{"compound": "MgPbCdZnTe4", "space_group": "P2/m, monoclinic", "system": "using the MgPbCdSnTe4 cell parameters", "method": "DFT (PBEsol)", "remark": "without LO-TO splitting", "highest zone-center phonon [cm⁻¹]": 235}
{"compound": "ordered Ge0.6Si0.4", "space_group": "R-3m, rhombohedral", "method": "GFN1-xTB (tight binding)", "remark": "without LO-TO splitting", "highest zone-center phonon [cm⁻¹]": 383}
{"compound": "Ti2N", "space_group": "P-3m1", "method": "r2SCAN meta-GGA", "remark": "without LO-TO splitting", "highest zone-center phonon [cm⁻¹]": 571}
{"compound": "RhCu5", "space_group": "P4/mmm", "method": "HSEsol", "remark": "without LO-TO splitting", "highest zone-center phonon [cm⁻¹]": 256}